tetragonal SrTiO<sub>3</sub>, substitutional cadmium on the titanium site (CdTi), total magnetic moment 1 μB for q = +1 and 0 μB for q = 0, metastable configuration at q = 0 by HSE06 + one-dimensional multiphonon theory (remark: depends on the cell's size; may include a distortion of the host itself; other routes probably dominate; such values missed their lab check badly, and real capture can be far faster) => electron capture cross section by direct multiphonon emission at 300 K for the defect in charge state +1 4.3e-19 cm², electron capture cross section by direct multiphonon emission at 150 K for the defect in charge state +1 8.9e-20 cm², electron capture cross section by direct multiphonon emission at 450 K for the defect in charge state +1 1.6e-18 cm², direct multiphonon rate coefficient for electron capture at T = 300 K into the defect with initial charge q = +1 4.9e-12 cm³/s, activation energy of the electron capture cross-section near 300 K, charge state +1 0.08 eV
zero-bias junction of FE Hf<sub>0.5</sub>Zr<sub>0.5</sub>O<sub>2</sub>(001) (Pca2_1) with N-terminated TiN(111) on both sides, 8 cation planes thick, ordered alloy, rock-salt TiN strained to fit the film, abrupt single-domain model, polarization counted from cubic fluorite, with 1/2 O added and 1/2 H added for each outermost cation at its top interface by PBEsol on r2SCAN+rVV10 geometries (remark: not checked against measurements; an electrode reconstructed; such voltages were far off in lab checks, mostly with the wrong sign) => top-minus-bottom electron barrier asymmetry at D = 0, expressed as a voltage -0.34 V
In-Ga-Zn oxide (amorphous, 1:3:2 metal atomic ratio), hydroxyl's O at interstitial H (charge +1) by r2SCAN with a full core hole (remark: such values missed their lab check; a learned potential made the glass; some sites include a lasting rearrangement of the glass) => centroid of the O K-edge X-ray absorption spectrum from 528 to 548 eV, broadened by 1 eV, aligned to the experimental peak of ZnO and averaged over the 6 O sites coordinated by 1 In and 1 Ga 539.46 eV, center of gravity of the O K-edge absorption from 528 to 548 eV (mean of the 4 sites coordinated to 1 In, 1 Ga and 1 Zn, with 1 eV broadening, energy scale calibrated to the measured ZnO peak) 539.29 eV, centroid of the O K-edge X-ray absorption spectrum from 528 to 548 eV, broadened by 1 eV, aligned to the experimental peak of ZnO and averaged over the 3 O sites coordinated by 1 In and 1 Zn 539.14 eV, centroid of the O K-edge X-ray absorption spectrum from 528 to 548 eV, broadened by 1 eV, aligned to the experimental peak of ZnO and averaged over the 5 O sites coordinated by 1 In and 2 Zn 539.34 eV, average defect-induced shift in the oxygen K-edge absorption onset over 35 sites, each referenced to the same atom without the defect 1.83 eV, O K-edge XANES onset shift vs. the same atom without the defect (min of 35 sites) 1.13 eV
second transition state in the aqueous cleavage of the Si-N bond of Si(OSi(OH)3)(OH)2-NHSiH3 (a cluster model of nitride with silica on it) by H2F3⁻, 3 further explicit waters, etchant at 1 mol/L, associative path; at this point: Si-N breaks by B3LYP-D4/C-PCM => r(Si–N_leaving) 2.490 Å, imaginary frequency magnitude 123 1/cm
AlAs (F-43m) at 6.25% Te occupancy of the As site (1.4×10²¹ Te atoms per cm³), neutral dopants in a periodic supercell, undoped r2SCAN lattice parameters, without SOC by r²SCAN (remark: not checked against measurements) => dopant-induced VB edge shift (host-core reference) -0.093 eV, spectral weight retained by the valence band edge 100 %, Te-projected weight of the valence-band edge 5.9 %, doping-induced conduction band edge shift (aligned at the host cores) -0.086 eV, CBM spectral weight 99 %, Te character at the bottom of the conduction band 4.3 %
amorphous HfO2 with 6.7 OH per nm², surface Hf atom (bonded to 6 O; 1.7 Å below the adsorbate-free surface's top heavy atom) beside the adsorbed product of the step O-H* + O-Hf(NEtMe)3* → (O)2Hf(NEtMe)2* + HNEtMe (earlier: Hf(NEtMe)4 binds at O-H and loses NEtMe as HNEtMe), coverage 0.84 per nm² by PBEsol ΔSCF on r2SCAN+rVV10 geometries (remark: its lab check passed, but had no case like this; one small patch, and a learned potential made the glass; the product may have lower forms; less sure for a transition metal in a compound) => ΔBE(Hf 4f7/2) vs. the substrate peak -0.04 eV
Mo2C (space group Pbcn), B migration by the interstitial mechanism, in the fastest direction, along [001], under 1 bar each of B2H6 and H2, as if the solution stayed dilute and no compound formed by r2SCAN+rVV10 + harmonic transition-state theory on rescaled r2SCAN geometries and vibrations (remark: not checked against measurements; one saddle of the network is mostly a move of host atoms, with an assumed prefactor) => log10 permeability in atoms/(m·s) at 100 °C -9.6
SiO2 on Si(001) (model 2), O atom (bonded to 2 Si at 1.62 Å with an angle of 124°; 3.3 Å from the defect's centre; 5.0 Å into the amorphous SiO2 from the other interface) at an O vacancy (charge 0; 5.2 Å into the amorphous SiO2 from the interface) in a stack by HSE06 (remark: one small model of the interface) => ground-state intrinsic atomic orbital charge q<sub>IAO</sub> of O -0.92 e
gaseous Ti(CH3O)(CH3)2Cp by ωB97X-D3(BJ) => permanent dipole moment 1.93 D
In-Ga-Zn oxide (amorphous, 10:1:1 metal atomic ratio), O atom (bonded to 2 In and 1 Zn at 1.91 to 2.14 Å), pristine, quenched model 6 by HSE06 on r2SCAN geometries (remark: such values missed their lab check; a learned potential made the glass) => ¹⁷O quadrupole coupling constant (C_Q) -3.06 MHz
gaseous MnCp(CO)2(OH2)⁻, doublet, in loosely held pieces, anion of: aquadicarbonyl(cyclopentadienyl)manganese by ωB97X-D3(BJ) => zero point energy (ZPE) 3.385 eV
SiH<sub>3</sub>Cl* scission to SiH<sub>3</sub>* + Cl* over Ni-terminated δ-phase Ni<sub>2</sub>Si (100) (lattice axes b < a < c) carrying 2.9 preadsorbed CH<sub>2</sub>CHCH<sub>2</sub> per nm², supercell area of 1.05 nm² by harmonic transition-state theory on rev-vdW-DF2 (remark: this method missed its lab check on clean surfaces' barriers; the layer rearranges into a higher form than its reference, and a lower one may exist; the barrier may be too high, as the path starts above the reactants' lowest state; the barrier may be too low, as DFT didn't follow the whole path) => decadic logarithm of the forward rate coefficient in s⁻¹ at 200 °C 2.7, decadic logarithm of the forward rate coefficient in s⁻¹ at 300 °C 4.4, decadic logarithm of the forward rate coefficient in s⁻¹ at 400 °C 5.6, common logarithm of the rate constant of the back reaction in s⁻¹ per site, at 300 °C and unit coverages 2.1
the product complex of the gas-phase ligand exchange TiHI3 + AlH3 → TiH2I2 + AlH2I, singlet by r2SCAN-D4//ωB97X-D3(BJ) (remark: not checked against measurements) => ΔH_298 with respect to the isolated reactants -123.0 kJ/mol
the reaction Ti(CH3)Cl2* → Ti(CH3)Cl* + Cl* on Si/Ti-terminated Ti5Si3(0001) by rev-vdW-DF2 (remark: this method missed its lab check; the program warned about an electronic state) => E<sub>a</sub> from the adsorbed reactant 0.38 eV
polar Pca2₁ Hf<sub>0.25</sub>Zr<sub>0.75</sub>O<sub>2</sub> containing Sr on 6.25% of cation sites together with compensating O-site vacancies on 3.12% of O sites, zero stress, one Zr<sub>23</sub>Hf<sub>7</sub>Sr<sub>2</sub>O<sub>62</sub> special quasirandom structure (SQS) by r2SCAN+rVV10 (remark: not checked against measurements) => average ion-clamped dielectric constant ε<sub>∞</sub> 4.85
Cu diffusion along the Σ5(310)[001] STGB in fcc Ir by RPBE (remark: the same calculation in r2SCAN missed its lab check) => activation enthalpy of diffusion in the [001] direction, including any defect formation enthalpy 2.15 eV, activation enthalpy of diffusion in the [1-30] direction, including any defect formation enthalpy 2.04 eV, activation energy difference relative to bulk diffusion, along the easiest direction -1.77 eV, activation energy in the easiest direction minus the bulk value, plus the segregation energy -2.04 eV
rutile TiO2 (space group P42/mnm), Rh on Ti's site, charge -1, atom: Ti with 6 O at 1.89 to 2.01 Å, 2.9 Å from the defect by PBEsol ΔSCF on r2SCAN geometries (remark: such values missed their lab check, which had only other elements; less sure, as charge may have moved towards the hole) => Ti 2p core-level binding energy shift from the defect-free crystal -0.26 eV
zinc-blende SiC, substitutional gold on the silicon site (AuSi), 3C polytype, charge 0, spin 3/2, about Td symmetry, nucleus: Au with 4 C at 2.12 to 2.13 Å, part of the defect and with the most spin by HSE06 (remark: transition-metal guests' couplings missed their lab check; the orbital term is left out, and may be large) => ¹⁹⁷Au Fermi contact term a<sub>iso</sub> -76.8 MHz, ¹⁹⁷Au hyperfine anisotropy parameter (A<sub>∥</sub> − a<sub>iso</sub>)/2 0.00 MHz
monoclinic ZrO2 (space group P21/c), Ga on Zr's site next to Ti on Zr's site, charge 0, spin 1/2, about C1 symmetry, nucleus: Zr with 7 O at 2.05 to 2.23 Å, 2.15 Å from the atom with the most spin by r2SCAN on HSE06 geometries (remark: hardly checked against measurements for such a metal; a lower, rearranged state exists; the isotropic part lacks core polarization; in a test radical the isotropic part was over 25% off the all-electron value) => axial hyperfine parameter b of ⁹¹Zr (defined by A∥ = a + 2b) 0.24 MHz
Si-rich a-SiN:H (13% H) containing one added Ag atom, charge state +2, ground-state site in each structural model, averaged over models by r²SCAN (remark: this method missed its lab check; the glass is a bond-switching model; charge or spin leaves the guest in some cells) => NN distance around Ag 1.96 Å
luzonite Ga<sub>3</sub>AlAs<sub>4</sub> (space group P-43m, no. 215), titanium interstitial (Ti<sub>i</sub>), ordered alloy, under the most favorable growth conditions for the defect, Δμ_Ti = -1.32 eV relative to the elemental phase by r2SCAN with HSE06 band edges (remark: a lower state may be missing; not checked against measurements) => defect formation energy at the valence band maximum (q = +2) 1.40 eV, defect formation energy at the valence band maximum (q = +1) 1.90 eV, energy of defect formation with the Fermi level at the gap centre 2.73 eV
diamond cubic Si (space group Fd-3m), In on Si's site next to interstitial Cr, charge +1, spin 2, about Cs symmetry, nucleus: Si with 4 Si at 2.33 to 2.36 Å, 4.89 Å from the atom with the most spin by r2SCAN on HSE06 geometries (remark: the isotropic part lacks core polarization) => ²⁹Si isotropic hyperfine coupling constant -8.27 MHz, ²⁹Si dipolar hyperfine coupling T (A∥ = a<sub>iso</sub> + 2T) -0.76 MHz
gaseous SiH2Br2, name: dibromosilane by binary-encounter-Bethe (BEB) theory on G0W0 levels//ωB97X-D3(BJ) (remark: this method missed its lab check) => peak total electron-impact ionisation cross-section 12.3 Å²
cubic cobalt silicide (CoSi<sub>2</sub>) (space group Fm-3m, no. 225), bound He–vacancy pair, with the vacancy on the Co site,, He coordination: 8 Si + 5 Co by r²SCAN => q<sub>Bader</sub>(He) -0.12 e, He Bader volume 4.1 Å³